| formula | space group | system | theory | remark | A<sub>iso</sub>(¹¹⁵In) [MHz] | anisotropic ¹¹⁵In hyperfine interaction constant b (A∥ = a + 2b) [MHz] |
|---|---|---|---|---|---|---|
| bixbyite In2O3 | Ia-3 | Ni on In's site, charge 0, spin 1/2, on the In site with 6 O at a mean 2.18 Å, about Ci symmetry, nucleus: In with 6 O at 2.13 to 2.24 Å, 3.27 Å from the atom with the most spin, mean of 2 alike | HSE | the isotropic part lacks core polarization | 11.4 | 0.48 |
| GaInO<sub>4</sub>Zn | P2/m | nitrogen substituting for oxygen, Ga and Zn ordered in rows, charge 0, spin 1/2, on the O site with 2 Ga and 2 Zn at a mean 2.03 Å, about Cs symmetry, nucleus: In with 6 O at 2.14 to 2.22 Å, 3.22 Å from the atom with the most spin | DD-PBE0 on HSE06 geometries | the isotropic part lacks core polarization | -25.2 | -0.27 |